First-principles data

scalar-relativistic r2SCAN predicts that an isolated pair of neutral H and K atoms (lowest electronic state found, positive if the K end is positive) has a dipole moment (1.2 Å apart) of 3.10 D, a dipole moment (1.3 Å apart) of 3.77 D, a dipole moment (1.4 Å apart) of 4.40 D, a dipole moment (1.5 Å apart) of 4.96 D, a dipole moment (1.6 Å apart) of 5.47 D and a dipole moment (1.8 Å apart) of 6.35 D. PBE0-D3(BJ) gives gaseous Cu(hfac)(cod) (cod: 1,5-cyclooctadiene, hfac: hexafluoroacetylacetonate) a dipole moment of 4.75 D, a HOMO energy of -6.84 eV, a computed HOMO-LUMO gap of 4.65 eV, a zero-point energy of 656.2 kJ/mol and a standard entropy at 298 K of 639 J/(mol K). scalar-relativistic r2SCAN predicts that the Ru–Ba pair (neutral atoms, isolated) (lowest electronic state found, positive if the Ba end is positive) has a dipole moment (1.4 Å apart) of 0.18 D, a dipole moment (1.5 Å apart) of 0.52 D, a dipole moment (1.6 Å apart) of 0.98 D, a dipole moment (1.8 Å apart) of 2.08 D, a dipole moment (2 Å apart) of 3.21 D and a dipole moment (2.2 Å apart) of 5.86 D. PBE0-D3(BJ) gives gaseous Ag(dmamp) (dmamp: 1-dimethylamino-2-methyl-2-propoxo) a dipole moment of 4.85 D, a HOMO energy of -5.61 eV, a computed HOMO-LUMO gap of 3.58 eV, a zero-point energy of 521.6 kJ/mol, a standard entropy at 298 K of 440 J/(mol K) and a harmonic wavenumber of the strongest infrared band of 2978 cm-1. PBE0-D3(BJ) predicts that gaseous [Ta(OH)5]2 has a dipole moment of 0.01 D, a HOMO energy of -8.61 eV, a computed HOMO-LUMO gap of 7.72 eV, a zero-point energy of 364.5 kJ/mol, a standard entropy at 298 K of 574 J/(mol K) and a harmonic wavenumber of the strongest infrared band of 3605 cm-1. PBE0-D3(BJ) gives gaseous Cu(nacnac)(OH2) (nacnac: N,N'-dimethyl-2,4-pentanediiminato) a dipole moment of 3.68 D, a HOMO energy of -4.71 eV, a computed HOMO-LUMO gap of 3.74 eV, a zero-point energy of 570.2 kJ/mol, a standard entropy at 298 K of 519 J/(mol K) and a harmonic wavenumber of the strongest infrared band of 1538 cm-1. ωB97M-V without VV10//ωB97X-D3(BJ) gives gaseous RhCp(CO)(N2) (name: carbonyl(cyclopentadienyl)(dinitrogen)rhodium) a dipole moment of 1.91 D. ωB97X-D3(BJ) gives gaseous Pt(CH3)(cod)Cl (cod: 1,5-cyclooctadiene) a dipole moment of 6.58 D. ωB97M-V without VV10//ωB97X-D3(BJ) predicts that gaseous CHCl2I (name: dichloroiodomethane) has a dipole moment of 0.94 D. PBE0-D3(BJ) predicts that gaseous Ba(OMe)2 has a dipole moment of 5.20 D, a HOMO energy of -6.11 eV, a computed HOMO-LUMO gap of 5.01 eV, a zero-point energy of 209.4 kJ/mol, a standard entropy at 298 K of 418 J/(mol K) and a harmonic wavenumber of the strongest infrared band of 1153 cm-1. ωB97M-V without VV10//ωB97X-D3(BJ) gives gaseous NbF5(PH3) (name: pentafluoro(phosphine)niobium) a dipole moment of 4.05 D. ωB97X-D3(BJ) predicts that gaseous Rh(NH2NH)(C2H4)2 has a dipole moment of 2.97 D.